Computed values

NiSi2P3 in Imm2, (100)-oriented surface, slab thickness = 5.2 Å
functional: r²SCAN
mean distance to the nearest neighbour: 2.202 Å
distance between the film's outermost nuclei: 4.588 Å
shortest distance between two atoms: 2.148 Å

CaPdCuGa2 in I-4m2, (100) surface, 6.4 Å film
functional: r²SCAN
mean distance to the nearest neighbour: 2.549 Å
distance between the film's outermost nuclei: 4.585 Å
shortest distance between two atoms: 2.343 Å

CoCuO3 in R-3, (11-20)-oriented surface, slab thickness = 9.7 Å
functional: GGA-PBEsol
remark: doubtful
mean distance to the nearest neighbour: 1.819 Å
distance between the film's outermost nuclei: 8.981 Å
shortest distance between two atoms: 1.684 Å

Mn2Fe3Al4, (10-10)-oriented slab, thickness ≈ 14 Å, indices referred to the ordered cell, Si substituted for the outermost Al
functional: GGA-PBEsol
mean distance to the nearest neighbour: 2.377 Å
height between the outermost atoms: 13.05 Å
distance from a replaced site to the nearest atom of the rest of the film: 2.364 Å

MoNi3 in Pmmn, (001)-oriented surface, slab thickness = 13.2 Å
functional: r²SCAN
mean distance to the nearest neighbour: 2.461 Å
distance between the film's outermost nuclei: 11.53 Å
shortest distance between two atoms: 2.431 Å

Nb4W3 in Cm, (010) surface, 4.8 Å film
functional: r²SCAN
mean distance to the nearest neighbour: 2.587 Å
distance between the film's outermost nuclei: 3.151 Å
shortest distance between two atoms: 2.447 Å

NdTe3 in Cmcm, free-standing 2D crystal, 1L
functional: rVV10
mean distance to the nearest neighbour: 3.200 Å
height between the outermost atoms: 9.425 Å
lattice constant a: 4.440 Å

Mo3S3SeTe2 in Cm, free-standing 2D crystal, 1L
functional: HSE06+D3
mean distance to the nearest neighbour: 2.466 Å
height between the outermost atoms: 3.618 Å
lattice constant a: 5.653 Å

Pd5S2 in C2/c, (001)-oriented surface, slab thickness = 8.0 Å
functional: r²SCAN
mean distance to the nearest neighbour: 2.283 Å
distance between the film's outermost nuclei: 7.538 Å
shortest distance between two atoms: 2.207 Å

Y6GaSn2 in P-62m, (10-10)-oriented surface, slab thickness = 7.1 Å
functional: r²SCAN
mean distance to the nearest neighbour: 3.021 Å
distance between the film's outermost nuclei: 5.396 Å
shortest distance between two atoms: 2.973 Å

BaIr4In6, (001)-oriented slab, thickness ≈ 10 Å, indices referred to the ordered cell, Al substituted for the outermost In
functional: GGA-PBEsol
mean distance to the nearest neighbour: 2.574 Å
height between the outermost atoms: 8.228 Å
distance from a replaced site to the nearest atom of the rest of the film: 2.445 Å

PtNi3Al6 in P3m1, (11-20)-oriented surface, slab thickness = 8.1 Å
functional: r²SCAN
mean distance to the nearest neighbour: 2.414 Å
distance between the film's outermost nuclei: 6.251 Å
shortest distance between two atoms: 2.362 Å